Computed values

Calculations on the (10-11) Nb4GaC2 surface (space group P63/mmc) with r2SCAN yield a surface energy σ of 2.3 J/m^2.
With r2SCAN, we obtain for the (001) surface of TmTiGe (space group P4/nmm) a surface energy σ of 0.9 J/m^2.
Calculations on the (100) NiSb2O4 surface (space group P42/mbc) with r2SCAN+U yield a surface energy σ of 0.5 J/m^2.
Calculations on the (10-10) surface of Zr2SnC MAX phase (space group P63/mmc) with r2SCAN yield a surface energy σ of 1.6 J/m^2.